Computed values

Calculations on SeO2 in C2/c with r2SCAN+D3(BJ) (remark: doubtful: it relaxed to a cell whose proportions differ from the given one's by over 8%; without LO-TO splitting) yield an ω_max(Γ) of 761 cm-1.
With HSE06, we obtain for BaPt4Mg in F-43m a cell volume per atom of 19.3 Å³/atom.
Calculations on VB4 in Immm with PET-OMat-S (machine-learned potential) yield a B_0 of 250 GPa.
Calculations on NaGaO2 in R-3m (+3% equibiaxial strain in (0001)) with vdW-DF3-opt2 yield a strain-induced change in total energy of 18.00 meV atom⁻¹ and a mean in-plane stress (negative in compression) of 9.159 GPa.
Calculations on CaMo2O4 in I41/amd (+3.6% uniaxial strain along [100]) with LAK yield a net spin moment of 0.00 μ_B/atom.
With Stillinger-Weber (force field), we obtain for Cd3STe2 in Imm2 (-1% biaxial strain in the (001) plane) a lowest optical-branch frequency at the BZ center (negative for an imaginary mode) of 68.27 cm-1.
Calculations on Ca2Al3 in Fdd2 with PET-OMAD-S (machine-learned potential) yield a lowest optical-branch frequency at the BZ center (negative for an imaginary mode) of 107.7 cm-1.
With MACE-MPA-0 (machine-learned potential), we obtain for PbSn4SeTe4 in I4mm (+3% equibiaxial strain in (100)) a cell volume per atom of 33.6 Å³/atom.